Simulation summary

1. InGaZnO4 (amorphous, quench rate = 270 K/ps), O atom (neighbours Ga at 1.84 Å (which has 4 O), Ga at 1.90 Å (5 O), In at 2.13 Å (4 O); 3.03 Å from the defect) at interstitial H (charge -1; as H on metal; nearest metals In at 1.7 Å, Zn at 3.0 Å, Ga at 3.2 Å, Zn at 3.4 Å and Zn at 3.5 Å): DFT (r2SCAN) (remark: such values missed their lab check; a learned potential made the glass; usually not the lowest form at this charge) ¹⁷O NMR quadrupolar coupling parameter C_Q 6.39 MHz, ηQ 0.17